Compound, Space group, System, Theory, Photoluminescence linewidth at 300 K for recombination of a conduction-band electron with the defect in charge state +1 [eV]
GaAl3P4, P-43m, "Nb on Ga's site, an ordered alloy", DD-RSH-CAM, 0.24